When tetragonal La5InS8 in I-4, No. 82 (at T = 600 K) is calculated with DFT (r2SCAN), the cubic anharmonic force as a percentage of the harmonic force at classical thermal displacements is 23, the percent of heat-carrying phonon scattering due to four-phonon processes is 16 and the tunnelling contribution as a percentage of thermal conductivity is 44.
When monoclinic ordered Sr0.2Ca0.8O in C2/m, No. 12 (at T = 600 K) is calculated with DFT (r2SCAN), the cubic anharmonic force as a percentage of the harmonic force at classical thermal displacements is 20, the percent of heat-carrying phonon scattering due to four-phonon processes is 12 and the tunnelling contribution as a percentage of thermal conductivity is 15.
When BaCaGaF7 in P2/c (at 300 K) is calculated with DFT (r2SCAN), the cubic anharmonic force as a percentage of the harmonic force at classical thermal displacements is 21, the percent of heat-carrying phonon scattering due to four-phonon processes is 12 and the tunnelling contribution as a percentage of thermal conductivity is 35.
We ran DFT (r2SCAN) on hexagonal Ce3CuSiS7 in P63, No. 173 (at T = 600 K) and found that its cubic anharmonic force as a percentage of the harmonic force at classical thermal displacements is 25, its percent of heat-carrying phonon scattering due to four-phonon processes is 8 and its tunnelling contribution as a percentage of thermal conductivity is 18.
When chalcopyrite cadmium tin arsenide (at T = 600 K) is calculated with r2SCAN+rVV10, the cubic anharmonic force as a percentage of the harmonic force at classical thermal displacements is 27, the percent of heat-carrying phonon scattering due to four-phonon processes is 33 and the tunnelling contribution as a percentage of thermal conductivity is 4.
We ran r2SCAN+rVV10 on rock-salt magnesium telluride (at T = 300 K) and found that its cubic anharmonic force as a percentage of the harmonic force at classical thermal displacements is 24, its percent of heat-carrying phonon scattering due to four-phonon processes is 22 and its tunnelling contribution as a percentage of thermal conductivity is 2.
When orthorhombic Mg2PdO4 in Cmmm, No. 65 (at T = 300 K) is calculated with DFT (r2SCAN), the cubic anharmonic force as a percentage of the harmonic force at classical thermal displacements is 14, the percent of heat-carrying phonon scattering due to four-phonon processes is 5 and the tunnelling contribution as a percentage of thermal conductivity is 1.
We ran DFT (r2SCAN) on zircon-type yttrium orthovanadate (at T = 600 K) and found that its cubic anharmonic force as a percentage of the harmonic force at classical thermal displacements is 19, its percent of heat-carrying phonon scattering due to four-phonon processes is 15 and its tunnelling contribution as a percentage of thermal conductivity is 13.
When orthorhombic LaY7O12 in I212121, No. 24 (at T = 600 K) is calculated with DFT (r2SCAN), the cubic anharmonic force as a percentage of the harmonic force at classical thermal displacements is 20, the percent of heat-carrying phonon scattering due to four-phonon processes is 4 and the tunnelling contribution as a percentage of thermal conductivity is 20.
We ran DFT (r2SCAN) on monoclinic MnCrVS4 in Cm, No. 8 (at T = 600 K) and found that its cubic anharmonic force as a percentage of the harmonic force at classical thermal displacements is 26, its percent of heat-carrying phonon scattering due to four-phonon processes is 17 and its tunnelling contribution as a percentage of thermal conductivity is 15.
We ran r2SCAN+U on monoclinic iron(III) niobate in C2/m, No. 12 (at T = 300 K) and found that its cubic anharmonic force as a percentage of the harmonic force at classical thermal displacements is 14, its percent of heat-carrying phonon scattering due to four-phonon processes is 6 and its tunnelling contribution as a percentage of thermal conductivity is 6.
When NaAlP2S6 in Fdd2 (at 300 K) is calculated with DFT (r2SCAN), the cubic anharmonic force as a percentage of the harmonic force at classical thermal displacements is 15, the percent of heat-carrying phonon scattering due to four-phonon processes is 7 and the tunnelling contribution as a percentage of thermal conductivity is 14.
When AuAsSe in Cm (at 600 K) is calculated with r2SCAN+rVV10, the cubic anharmonic force as a percentage of the harmonic force at classical thermal displacements is 26, the percent of heat-carrying phonon scattering due to four-phonon processes is 18 and the tunnelling contribution as a percentage of thermal conductivity is 1.
When tetragonal ordered Hg0.5Zn0.5Te in P-4m2, No. 115 (at T = 300 K) is calculated with r2SCAN+rVV10, the cubic anharmonic force as a percentage of the harmonic force at classical thermal displacements is 23, the percent of heat-carrying phonon scattering due to four-phonon processes is 32 and the tunnelling contribution as a percentage of thermal conductivity is 5.
We ran DFT (r2SCAN) on tetragonal ytterbium orthovanadate in I41/amd, No. 141 (at T = 600 K) and found that its cubic anharmonic force as a percentage of the harmonic force at classical thermal displacements is 19, its percent of heat-carrying phonon scattering due to four-phonon processes is 20 and its tunnelling contribution as a percentage of thermal conductivity is 20.
When monoclinic RbV5S8 in Cm, No. 8 (at T = 300 K) is calculated with DFT (r2SCAN), the cubic anharmonic force as a percentage of the harmonic force at classical thermal displacements is 17, the percent of heat-carrying phonon scattering due to four-phonon processes is 8 and the tunnelling contribution as a percentage of thermal conductivity is 4.
We ran DFT (r2SCAN) on cubic ZrPtSn in F-43m, No. 216 (at T = 300 K) and found that its cubic anharmonic force as a percentage of the harmonic force at classical thermal displacements is 13, its percent of heat-carrying phonon scattering due to four-phonon processes is 5 and its tunnelling contribution as a percentage of thermal conductivity is 0.00.
When monoclinic Cu2HgSiSeS3 in Cm, No. 8 (at T = 300 K) is calculated with DFT (r2SCAN), the cubic anharmonic force as a percentage of the harmonic force at classical thermal displacements is 22, the percent of heat-carrying phonon scattering due to four-phonon processes is 27 and the tunnelling contribution as a percentage of thermal conductivity is 9.
We ran DFT (r2SCAN) on SrPdO3 in Cmcm (at 600 K) and found that its cubic anharmonic force as a percentage of the harmonic force at classical thermal displacements is 20, its percent of heat-carrying phonon scattering due to four-phonon processes is 9 and its tunnelling contribution as a percentage of thermal conductivity is 3.
We ran DFT (r2SCAN) on monoclinic KCr3S5 in C2/m, No. 12 (at T = 600 K) and found that its cubic anharmonic force as a percentage of the harmonic force at classical thermal displacements is 23, its percent of heat-carrying phonon scattering due to four-phonon processes is 21 and its tunnelling contribution as a percentage of thermal conductivity is 11.
When 2H-MoSe2 in P63/mmc (at 600 K) is calculated with r2SCAN+rVV10, the cubic anharmonic force as a percentage of the harmonic force at classical thermal displacements is 18, the percent of heat-carrying phonon scattering due to four-phonon processes is 6 and the tunnelling contribution as a percentage of thermal conductivity is 0.00.
When ZnInAsSe in R3m (at 300 K) is calculated with r2SCAN+rVV10, the cubic anharmonic force as a percentage of the harmonic force at classical thermal displacements is 20, the percent of heat-carrying phonon scattering due to four-phonon processes is 16 and the tunnelling contribution as a percentage of thermal conductivity is 1.
We ran DFT (r2SCAN) on EuTaO4 in C2/c (at 300 K) and found that its cubic anharmonic force as a percentage of the harmonic force at classical thermal displacements is 15, its percent of heat-carrying phonon scattering due to four-phonon processes is 5 and its tunnelling contribution as a percentage of thermal conductivity is 6.
When monoclinic BaSi(PO4)2 in C2/m, No. 12 (at T = 600 K) is calculated with DFT (r2SCAN), the cubic anharmonic force as a percentage of the harmonic force at classical thermal displacements is 17, the percent of heat-carrying phonon scattering due to four-phonon processes is 17 and the tunnelling contribution as a percentage of thermal conductivity is 20.